Computed values

| compound | symmetry | system | method | remark | result |
|---|---|---|---|---|---|
| ZrCoP | Pnma | (210) surface, no spin | r2SCAN+rVV10 | - | surface energy 2.23 J/m2 |
| Ag2SiTe2Se | Cmc21 | - | r²SCAN | - | density 5.63 g/cm³; energy above competing phases 62 meV/atom; cohesive energy 3.07 eV/atom |
| Bi3ScS6 | P21/m | temperature: 900, bands: hse06, carriers: holes, doping: 19 | strained cells' levels (r2SCAN, without spin-orbit coupling) | - | holes' deformation potential 1.8 eV |
| Zr5CdIn3 | P63/mcm | - | r²SCAN | - | bulk modulus 102 GPa |
| Li3Sr3Ag | Imm2 | - | r²SCAN | - | density 2.69 g/cm³; energy above competing phases 33 meV/atom; states at Fermi level 0.64 per eV per atom |
| Zr2InC MAX phase | P63/mmc | - | r²SCAN | - | resistivity at 300 K of a square wire 8 nm wide in r2SCAN, with any correction for spin-orbit coupling 21.4 μΩ cm; Drude lifetime of the electrons at 300 K in r2SCAN, with any correction for spin-orbit coupling 21.9 fs; phonon-limited resistivity at 77 K by Ziman's formula in r2SCAN, with any correction for spin-orbit coupling 2.02 μΩ cm; plasma energy in r2SCAN, with any correction for spin-orbit coupling 3.84 eV; rise of the phonon-limited resistivity with temperature at 300 K in r2SCAN, with any correction for spin-orbit coupling 0.393 % per K; ratio of the highest to the lowest resistivity by direction in r2SCAN, with any correction for spin-orbit coupling 5.70 |
| Sr2MnSbO6 | I4/m | - | HSE06 | with a line 81% as strong at 304 cm⁻¹ | frequency of the strongest infrared line in HSE06 640 cm⁻¹ |
| LaIrSn | P-62m | - | r²SCAN | - | formation energy -0.88 eV/atom |